Computed values

| formula | symmetry | theory | bulk elastic modulus [GPa] |
|---|---|---|---|
| Ti₅Ca₂O₉ | Pmm2 | r2SCAN+U | 153 |
| Mo₂AgO₇ | P2₁ | r2SCAN+U | 42 |